DFT results

barium strontium iodide (BaSrI$_3$) (space group Cmc2$_1$, orthorhombic) | r²SCAN+rVV10 | density 4.74 g/cm³ | energy above competing phases 33 meV/atom | cohesive energy 3.51 eV/atom